Computed values

[r²SCAN] CuTiSe2 [R3m], (10-17) surface: specific surface energy = 0.5 J/m²
[r²SCAN+rVV10] LiTl5Ag4S10 [I-4, No. 82], neutral Ag-site vacancy: total magnetic moment change ΔM upon vacancy formation = 0.00 Bohr magnetons
[r²SCAN+rVV10] CsTi3Bi5 [P6/mmm, No. 191]: average surface energy of the equilibrium crystal shape = 0.50 J/m², surface area fraction of the dominant form on the equilibrium crystal shape = 49 %, equilibrium morphology flatness = 2.52, elongation of the equilibrium crystal shape = 1, Wadell sphericity of the Wulff polyhedron = 0.81, E_f of a 5 nm nanoparticle = -0.252 eV/atom
[r²SCAN] LiZr3Ga2N [Fd-3m, No. 227]: E_f = -0.9 eV/atom
[HSE] BaUP2 [R-3m, No. 166]: calculated energy band gap = 0.0 eV
[r²SCAN] CuMgWMoO8 [P-1, No. 2]: magnetization M = 0.0 μB/atom
[r²SCAN] LiRe2Al (221) surface [F-43m, No. 216]: specific surface energy = 2.4 J/m²
[HSE] AgAu2Sc6Ga3O15 [Cm]: calculated band gap with SOC = 3.02 eV